Relaxed structures from a DFT study of interstitial Cu at the Te core of the Frank partial of interstitial type in CdTe (F-43m)

They can include metastable forms and reference structures, such as a clean host or a free molecule. Learned potentials proposed many of the starting structures, and made any amorphous part.

The host after the guest has left (312 Cd and 312 Te atoms), relaxed in r2SCAN:
624
Lattice="24.1519 -24.6526 0.0031 23.9229 24.6526 -0.1369 0 0 18.5481" pbc="T T T"
Cd 41.629 2.27 -0.072
Te 33.545 3.31 -0.068
Cd 28.042 4.22 -0.052
Cd 35.848 5.061 -0.066
Te 19.863 7.12 -0.056
Te 28.047 7.078 -0.084
Cd 22.593 7.998 -0.068
Cd 30.723 8.104 -0.107
Te 22.67 10.848 -0.09
Te 30.763 10.978 -0.118
Cd 25.366 11.779 -0.103
Cd 17.406 12.171 -0.07
Cd 27.905 -18.447 -0.02
Te 27.914 -15.628 -0.028
Cd 30.608 -14.793 -0.027
Te 14.674 -12.511 -0.001
Te 30.628 -11.976 -0.033
Te 22.63 -11.836 -0.027
Cd 33.396 -11.374 -0.044
Cd 25.301 -10.869 -0.03
Te 9.5 -9.475 0.007
Te 33.355 -8.52 -0.038
Cd 12.014 -8.082 0.042
Te 25.339 -8.028 -0.034
Cd 36.131 -7.967 -0.019
Cd 19.921 -7.175 -0.029
Cd 28.044 -7.134 -0.033
Cd 6.748 -5.142 0.012
Te 36.078 -5.09 0.024
Te 19.952 -4.313 -0.038
Te 28.103 -4.283 -0.031
Cd 30.844 -3.449 -0.026
Cd 22.63 -3.327 -0.036
Cd 4.039 -1.416 0
Te 30.859 -0.561 0.005
Te 22.618 -0.468 -0.048
Cd 16.971 0.236 0.022
Cd 33.584 0.344 -0.012
Cd 25.341 0.442 -0.032
Te 17.049 3.284 -0.027
Te 25.319 3.296 -0.049
Cd 19.778 4.238 -0.04
Te 8.997 5.107 -0.026
Te 11.845 8.556 -0.005
Cd 14.686 8.747 -0.033
Te 14.628 11.615 -0.037
Te 12.15 -5.249 0.078
Cd 11.673 5.81 0.186
Cd 37.711 1.987 1.041
Cd 40.476 -1.383 2.024
Cd 12.979 -0.524 1.991
Te 43.095 -2.354 2.122
Te 7.745 1.448 2.055
Te 40.225 -5.821 2.187
Cd 42.976 -5.16 2.175
Te 16.015 -4.673 2.236
Cd 8.074 -1.342 2.172
Te 40.298 1.399 2.221
Cd 5.11 2.396 2.227
Cd 45.51 2.382 2.164
Cd 32.141 4.274 2.247
Te 37.384 4.51 2.23
Cd 39.938 5.773 2.153
Te 23.971 7.067 2.247
Te 32.105 7.177 2.211
Cd 26.678 8.01 2.235
Cd 34.557 8.688 2.161
Te 26.73 10.859 2.215
Te 18.628 11.045 2.248
Te 34.685 11.535 2.183
Cd 21.362 11.842 2.23
Cd 29.398 11.891 2.201
Te 21.398 14.679 2.205
Te 29.457 14.743 2.191
Cd 24.091 15.584 2.197
Cd 16.077 16.017 2.221
Cd 32.036 15.986 2.189
Te 24.093 18.415 2.176
Cd 26.749 19.399 2.187
Cd 24.098 23.228 2.154
Te 24.224 -23.253 2.334
Te 21.375 -19.454 2.303
Te 29.192 -19.437 2.286
Cd 23.998 -18.436 2.301
Te 15.995 -16.062 2.308
Te 31.905 -15.782 2.288
Te 23.957 -15.609 2.298
Cd 18.592 -14.895 2.296
Cd 26.619 -14.657 2.297
Te 34.68 -12.377 2.303
Te 18.638 -12.06 2.293
Te 26.63 -11.825 2.291
Cd 13.28 -11.733 2.32
Cd 29.334 -10.966 2.29
Cd 21.256 -10.937 2.29
Te 37.42 -9.069 2.296
Te 13.417 -8.892 2.346
Te 21.305 -8.089 2.284
Te 29.364 -8.127 2.287
Cd 15.938 -7.531 2.28
Cd 32.113 -7.38 2.277
Cd 23.977 -7.098 2.284
Te 8.21 -5.84 2.318
Te 32.142 -4.511 2.294
Te 24.024 -4.247 2.277
Cd 18.573 -3.405 2.293
Cd 26.734 -3.336 2.287
Te 2.805 -2.418 2.324
Te 34.902 -0.888 2.346
Te 18.532 -0.519 2.293
Te 26.754 -0.48 2.284
Cd 29.48 0.42 2.319
Cd 21.23 0.458 2.27
Te 21.184 3.322 2.282
Te 29.445 3.286 2.267
Cd 23.922 4.216 2.272
Cd 15.934 4.52 2.28
Cd 7.712 6.064 2.289
Te 15.802 7.45 2.285
Cd 18.575 8.189 2.261
Cd 13.334 12.722 2.281
Cd 10.722 -4.402 2.352
Cd 34.924 -3.829 2.358
Te 12.98 4.489 2.371
Cd 10.509 9.45 2.353
Te 11.589 2.055 2.452
Te 10.679 -1.691 3.086
Cd 37.064 0.023 4.025
Cd 9.171 2.355 4.269
Te 39.035 -2.06 4.353
Te 14.623 -0.939 4.375
Cd 38.905 -4.847 4.508
Cd 14.632 -3.852 4.55
Te 6.745 -2.254 4.542
Cd 44.366 -1.427 4.452
Te 44.254 1.381 4.467
Te 41.368 5.078 4.481
Te 35.957 7.911 4.477
Cd 30.727 8.105 4.531
Cd 38.481 9.281 4.493
Te 22.681 10.857 4.548
Te 30.764 10.979 4.52
Cd 25.377 11.791 4.533
Cd 33.294 12.333 4.502
Te 25.422 14.632 4.514
Te 17.367 14.984 4.54
Cd 28.085 15.631 4.507
Cd 20.113 15.692 4.523
Te 20.114 18.509 4.492
Te 28.095 18.468 4.496
Cd 22.797 19.4 4.492
Te 22.839 22.228 4.468
Cd 25.527 -22.251 4.634
Te 25.294 -19.427 4.611
Cd 20.057 -18.523 4.621
Cd 27.934 -18.466 4.614
Te 19.989 -15.709 4.617
Te 27.92 -15.644 4.614
Cd 30.614 -14.81 4.617
Cd 22.622 -14.665 4.613
Te 14.683 -12.529 4.628
Te 30.624 -11.987 4.609
Te 22.624 -11.832 4.612
Cd 33.377 -11.327 4.613
Cd 17.239 -11.239 4.611
Cd 25.296 -10.864 4.608
Te 9.508 -9.48 4.639
Te 33.35 -8.487 4.607
Te 17.338 -8.39 4.591
Te 25.337 -8.024 4.606
Cd 36.133 -7.962 4.621
Cd 19.931 -7.19 4.605
Cd 28.044 -7.13 4.606
Cd 6.783 -5.075 4.629
Te 19.977 -4.327 4.597
Te 28.101 -4.279 4.608
Cd 30.844 -3.45 4.614
Cd 22.651 -3.326 4.598
Cd 4.076 -1.397 4.628
Te 30.858 -0.561 4.645
Te 22.651 -0.468 4.579
Cd 33.584 0.341 4.625
Cd 17.16 0.438 4.62
Cd 25.368 0.445 4.604
Te 4.024 1.427 4.634
Cd 41.604 2.278 4.559
Te 25.333 3.299 4.588
Te 33.542 3.308 4.572
Te 17.035 3.37 4.649
Cd 28.053 4.225 4.585
Cd 19.783 4.26 4.604
Te 9.052 5.134 4.576
Cd 35.848 5.052 4.572
Te 19.877 7.136 4.577
Te 28.051 7.082 4.555
Cd 22.606 8.009 4.564
Te 11.843 8.364 4.628
Cd 14.654 8.732 4.618
Te 14.606 11.596 4.595
Cd 17.385 12.155 4.566
Cd 12.028 -8.096 4.67
Te 12.131 -5.262 4.689
Te 36.079 -5.084 4.662
Cd 11.842 5.554 4.849
Cd 37.708 1.985 5.708
Cd 12.955 -0.958 6.544
Cd 40.473 -1.382 6.67
Cd 8.136 -1.29 6.745
Te 40.223 -5.827 6.826
Cd 42.974 -5.164 6.815
Te 43.09 -2.358 6.77
Te 8.195 1.536 6.832
Cd 45.507 2.384 6.771
Cd 39.941 5.778 6.798
Cd 34.557 8.682 6.799
Te 34.682 11.528 6.82
Cd 29.398 11.892 6.838
Te 21.404 14.687 6.841
Te 29.454 14.744 6.827
Cd 24.098 15.59 6.832
Cd 32.035 15.977 6.815
Te 24.101 18.421 6.809
Cd 26.757 19.403 6.806
Cd 24.112 23.213 6.781
Te 24.217 -23.267 6.909
Te 21.379 -19.453 6.933
Cd 24.004 -18.439 6.923
Te 31.928 -15.814 6.915
Te 23.954 -15.612 6.929
Cd 18.589 -14.893 6.936
Cd 26.613 -14.655 6.925
Te 34.68 -12.386 6.921
Te 18.633 -12.057 6.934
Cd 13.286 -11.764 6.948
Te 26.627 -11.824 6.926
Cd 29.331 -10.965 6.924
Cd 21.253 -10.936 6.932
Te 37.418 -9.076 6.932
Te 21.301 -8.087 6.931
Te 29.361 -8.127 6.926
Cd 15.953 -7.561 6.912
Cd 32.109 -7.38 6.934
Cd 23.973 -7.096 6.925
Te 8.205 -5.849 6.94
Te 16.039 -4.701 6.866
Te 32.138 -4.512 6.937
Te 24.022 -4.244 6.924
Cd 18.59 -3.412 6.91
Cd 26.733 -3.335 6.929
Te 2.825 -2.415 6.938
Te 18.596 -0.52 6.891
Te 26.751 -0.479 6.934
Cd 21.284 0.465 6.9
Te 40.304 1.4 6.867
Cd 5.473 2.362 6.885
Te 21.205 3.326 6.909
Te 29.443 3.285 6.909
Te 12.862 3.949 6.89
Cd 23.938 4.224 6.906
Cd 32.14 4.271 6.887
Te 37.384 4.517 6.873
Cd 15.61 4.565 6.912
Te 5.062 5.173 6.916
Cd 7.721 6.02 6.899
Te 23.972 7.075 6.886
Te 32.104 7.175 6.85
Te 15.839 7.478 6.911
Cd 26.679 8.014 6.873
Cd 18.592 8.2 6.896
Cd 10.535 9.443 6.916
Te 26.731 10.862 6.854
Te 18.638 11.057 6.881
Cd 21.369 11.852 6.865
Cd 13.334 12.713 6.92
Cd 16.075 16.01 6.858
Te 15.992 -16.057 6.954
Te 13.435 -8.926 6.964
Cd 10.733 -4.474 7.005
Cd 34.92 -3.835 6.998
Te 34.89 -0.895 6.987
Cd 29.478 0.419 6.961
Te 10.685 -1.768 7.765
Cd 37.056 0.021 8.655
Te 14.733 -1.019 8.874
Cd 11.832 5.601 8.884
Te 39.022 -2.066 8.992
Cd 38.9 -4.854 9.145
Te 6.781 -2.241 9.125
Cd 44.382 -1.428 9.088
Te 4 1.418 9.129
Te 44.281 1.382 9.093
Te 41.377 5.075 9.118
Te 35.956 7.915 9.119
Cd 38.476 9.293 9.139
Cd 33.29 12.326 9.141
Cd 28.084 15.635 9.144
Te 20.122 18.51 9.13
Te 28.091 18.473 9.126
Cd 22.807 19.404 9.128
Te 22.859 22.232 9.106
Cd 25.506 -22.254 9.19
Te 25.289 -19.429 9.236
Cd 27.926 -18.464 9.22
Te 27.924 -15.643 9.233
Cd 30.619 -14.81 9.215
Cd 22.625 -14.67 9.249
Te 30.627 -11.989 9.238
Cd 25.295 -10.867 9.245
Te 33.351 -8.522 9.247
Te 17.331 -8.388 9.243
Te 25.334 -8.026 9.245
Cd 19.922 -7.179 9.249
Cd 28.04 -7.133 9.246
Cd 6.772 -5.061 9.235
Te 19.96 -4.314 9.242
Te 28.1 -4.281 9.249
Cd 14.662 -3.899 9.206
Cd 22.64 -3.322 9.241
Cd 4.105 -1.405 9.247
Te 22.63 -0.463 9.246
Cd 17.208 0.419 9.201
Cd 41.63 2.275 9.196
Te 25.324 3.298 9.232
Te 33.543 3.308 9.211
Te 17.041 3.354 9.171
Cd 28.046 4.222 9.226
Cd 19.783 4.26 9.214
Cd 35.847 5.056 9.214
Te 9.049 5.159 9.234
Te 19.874 7.135 9.218
Te 28.049 7.079 9.192
Cd 22.603 8.009 9.206
Cd 30.725 8.101 9.169
Te 11.85 8.384 9.208
Cd 14.666 8.725 9.212
Te 22.677 10.858 9.186
Te 30.762 10.975 9.157
Te 14.611 11.592 9.235
Cd 25.374 11.792 9.172
Cd 17.389 12.155 9.198
Te 25.421 14.633 9.151
Te 17.369 14.984 9.178
Cd 20.116 15.692 9.16
Cd 20.067 -18.523 9.256
Te 19.989 -15.709 9.255
Te 14.672 -12.515 9.282
Te 22.624 -11.836 9.25
Cd 33.391 -11.373 9.258
Cd 17.234 -11.239 9.253
Te 9.496 -9.487 9.274
Cd 12.046 -8.18 9.296
Cd 36.128 -7.972 9.256
Te 12.183 -5.352 9.3
Te 36.073 -5.094 9.3
Cd 30.84 -3.447 9.254
Te 30.856 -0.559 9.287
Cd 33.582 0.341 9.267
Cd 25.352 0.444 9.252
Cd 9.207 2.38 9.365
Cd 37.711 1.986 10.33
Te 11.821 1.966 10.909
Cd 13.402 -0.552 11.233
Cd 40.472 -1.385 11.3
Te 12.979 4.47 11.349
Cd 42.971 -5.167 11.448
Te 43.089 -2.361 11.398
Cd 45.544 2.377 11.396
Cd 39.942 5.778 11.429
Cd 34.556 8.684 11.44
Te 24.107 18.421 11.445
Cd 26.763 19.411 11.442
Cd 24.138 23.226 11.414
Te 24.263 -23.253 11.524
Te 31.912 -15.77 11.549
Te 40.221 -5.834 11.461
Te 16.027 -4.704 11.542
Cd 7.979 -1.356 11.488
Te 7.711 1.435 11.531
Te 40.305 1.398 11.491
Cd 5.069 2.403 11.522
Te 21.167 3.322 11.548
Te 29.442 3.285 11.547
Cd 23.909 4.214 11.545
Cd 32.139 4.272 11.526
Cd 15.919 4.511 11.519
Te 37.388 4.513 11.509
Cd 7.692 6.087 11.529
Te 23.967 7.066 11.524
Te 32.103 7.175 11.489
Te 15.801 7.439 11.545
Cd 26.674 8.009 11.51
Cd 18.571 8.186 11.533
Te 26.728 10.858 11.49
Te 18.622 11.041 11.52
Te 34.682 11.532 11.46
Cd 21.357 11.842 11.503
Cd 29.395 11.89 11.474
Te 21.399 14.68 11.48
Te 29.452 14.743 11.462
Cd 24.093 15.588 11.469
Cd 16.067 16.003 11.494
Cd 32.028 15.987 11.45
Te 21.386 -19.458 11.568
Te 29.179 -19.434 11.551
Cd 24.011 -18.443 11.559
Te 15.993 -16.057 11.592
Te 23.961 -15.615 11.563
Cd 18.589 -14.889 11.573
Cd 26.622 -14.662 11.552
Te 34.686 -12.466 11.561
Te 18.63 -12.053 11.576
Te 26.629 -11.83 11.56
Cd 13.28 -11.746 11.61
Cd 29.334 -10.974 11.558
Cd 21.251 -10.935 11.567
Te 37.41 -9.09 11.569
Te 13.414 -8.905 11.645
Te 21.297 -8.086 11.567
Te 29.363 -8.134 11.56
Cd 15.943 -7.562 11.565
Cd 32.111 -7.383 11.56
Cd 23.97 -7.096 11.563
Te 8.181 -5.834 11.567
Cd 10.769 -4.602 11.609
Te 32.14 -4.515 11.572
Te 24.016 -4.246 11.562
Cd 34.922 -3.834 11.635
Cd 18.57 -3.4 11.56
Cd 26.727 -3.337 11.566
Te 2.858 -2.403 11.569
Te 34.899 -0.892 11.625
Te 18.508 -0.509 11.568
Te 26.745 -0.481 11.574
Cd 29.472 0.419 11.6
Cd 21.215 0.457 11.559
Cd 10.55 9.337 11.574
Cd 13.323 12.701 11.553
Te 10.793 -1.754 11.744
Cd 37.058 0.022 13.308
Te 39.029 -2.065 13.628
Cd 44.383 -1.428 13.714
Te 44.28 1.382 13.706
Te 22.859 22.231 13.722
Cd 38.904 -4.852 13.781
Te 14.512 -0.995 13.772
Cd 41.63 2.277 13.815
Te 33.544 3.307 13.848
Te 41.376 5.076 13.751
Cd 11.684 5.317 13.846
Te 28.046 7.078 13.83
Te 35.958 7.912 13.756
Cd 22.593 7.999 13.84
Cd 30.722 8.104 13.806
Cd 38.479 9.289 13.778
Te 22.673 10.849 13.82
Te 30.761 10.978 13.793
Cd 25.37 11.785 13.807
Cd 17.36 12.132 13.835
Cd 33.289 12.339 13.776
Te 25.417 14.627 13.788
Te 17.356 14.965 13.813
Cd 28.081 15.626 13.781
Cd 20.101 15.684 13.795
Te 20.116 18.503 13.763
Te 28.085 18.464 13.764
Cd 22.8 19.401 13.758
Cd 25.437 -22.256 13.882
Te 25.281 -19.427 13.884
Cd 20.066 -18.524 13.885
Cd 27.918 -18.456 13.883
Te 19.994 -15.71 13.887
Te 27.915 -15.637 13.878
Cd 30.61 -14.812 13.876
Cd 22.629 -14.668 13.88
Te 14.679 -12.519 13.925
Te 30.63 -11.989 13.876
Te 22.626 -11.834 13.883
Cd 33.395 -11.368 13.862
Cd 17.235 -11.228 13.898
Cd 25.298 -10.869 13.878
Te 9.494 -9.47 13.908
Te 33.353 -8.52 13.873
Te 17.323 -8.378 13.898
Te 25.336 -8.028 13.878
Cd 36.13 -7.973 13.893
Cd 19.917 -7.18 13.886
Cd 28.042 -7.135 13.877
Cd 6.777 -5.103 13.908
Te 36.078 -5.095 13.935
Te 19.952 -4.316 13.88
Te 28.099 -4.284 13.883
Cd 14.637 -3.84 13.854
Cd 30.84 -3.451 13.889
Cd 22.63 -3.326 13.879
Te 6.792 -2.278 13.872
Cd 4.115 -1.407 13.896
Te 30.855 -0.563 13.921
Te 22.612 -0.467 13.879
Cd 33.58 0.34 13.9
Cd 17.058 0.352 13.899
Cd 25.336 0.441 13.886
Te 3.922 1.413 13.884
Cd 8.836 2.264 13.944
Te 16.998 3.333 13.896
Te 25.317 3.295 13.863
Cd 19.759 4.242 13.871
Cd 28.04 4.22 13.86
Te 8.894 5.091 13.862
Cd 35.851 5.052 13.851
Te 19.861 7.121 13.852
Te 11.818 8.202 13.869
Cd 14.609 8.692 13.859
Te 14.582 11.555 13.87
Cd 12.009 -8.082 13.954
Te 12.11 -5.24 14.004
Te 11.641 1.858 14.039
Cd 11.534 -1.003 14.334
Cd 37.728 1.979 14.989
Cd 40.482 -1.383 15.933
Te 43.101 -2.356 16.033
Cd 45.472 2.38 16.041
Cd 24.118 23.214 16.045
Te 40.227 -5.83 16.097
Cd 42.978 -5.162 16.084
Te 40.333 1.401 16.127
Te 37.393 4.514 16.146
Cd 39.949 5.774 16.069
Te 32.104 7.178 16.123
Cd 26.668 8.005 16.147
Cd 34.555 8.694 16.072
Cd 10.536 9.384 16.133
Te 26.724 10.854 16.126
Te 34.682 11.542 16.093
Cd 21.368 11.851 16.137
Cd 29.392 11.886 16.112
Te 21.4 14.686 16.113
Te 29.446 14.738 16.102
Cd 24.093 15.59 16.104
Cd 16.073 16.007 16.129
Cd 32.029 15.966 16.098
Te 24.096 18.422 16.081
Cd 26.754 19.399 16.081
Te 24.18 -23.268 16.185
Te 21.371 -19.454 16.206
Te 29.183 -19.424 16.212
Cd 23.994 -18.436 16.197
Te 16 -16.061 16.228
Te 31.912 -15.774 16.203
Te 23.955 -15.609 16.201
Cd 18.597 -14.894 16.208
Cd 26.615 -14.655 16.198
Te 34.686 -12.429 16.178
Te 18.638 -12.058 16.211
Te 26.63 -11.825 16.197
Cd 13.274 -11.72 16.234
Cd 29.335 -10.968 16.192
Cd 21.257 -10.935 16.204
Te 37.416 -9.084 16.206
Te 21.3 -8.086 16.202
Te 29.364 -8.13 16.195
Cd 15.931 -7.515 16.213
Cd 32.114 -7.391 16.194
Cd 23.973 -7.098 16.197
Te 8.18 -5.858 16.233
Te 15.987 -4.663 16.205
Te 32.139 -4.521 16.206
Te 24.017 -4.247 16.195
Cd 18.546 -3.405 16.191
Cd 26.728 -3.338 16.201
Te 2.833 -2.419 16.198
Cd 8.04 -1.356 16.221
Te 18.485 -0.52 16.216
Te 26.744 -0.482 16.203
Cd 21.187 0.442 16.19
Cd 29.471 0.419 16.233
Cd 5.123 2.413 16.23
Te 21.172 3.311 16.183
Te 29.44 3.285 16.18
Cd 23.911 4.21 16.179
Cd 32.137 4.274 16.159
Cd 7.705 6.08 16.203
Te 23.96 7.062 16.16
Te 15.828 7.492 16.187
Cd 18.601 8.209 16.172
Te 18.634 11.06 16.155
Cd 13.33 12.706 16.193
Te 13.407 -8.878 16.265
Cd 10.683 -4.45 16.338
Cd 34.92 -3.84 16.268
Te 34.89 -0.9 16.257
Te 7.742 1.447 16.339
Cd 15.897 4.574 16.252
Te 12.969 4.639 16.415
Te 10.738 -1.672 16.852
Te 12.048 2.052 16.893
Cd 37.059 0.017 17.918
Te 14.427 -0.889 18.221
Te 39.033 -2.061 18.258
Cd 38.904 -4.849 18.414
Cd 44.383 -1.424 18.355
Te 44.282 1.385 18.384
Te 41.377 5.07 18.393
Te 35.957 7.919 18.387
Cd 38.478 9.298 18.405
Cd 33.291 12.336 18.416
Te 25.407 14.619 18.425
Cd 28.07 15.612 18.423
Cd 20.123 15.7 18.434
Te 28.055 18.445 18.41
Te 20.124 18.517 18.402
Cd 22.808 19.408 18.403
Te 22.86 22.237 18.372
Cd 25.36 -22.24 18.52
Te 25.266 -19.414 18.522
Cd 20.064 -18.525 18.531
Te 19.995 -15.712 18.527
Cd 22.629 -14.67 18.524
Cd 17.235 -11.232 18.526
Te 17.331 -8.382 18.518
Cd 14.599 -3.69 18.511
Te 6.685 -2.33 18.507
Te 3.825 1.397 18.501
Cd 9.492 2.328 18.466
Te 17.376 14.998 18.452
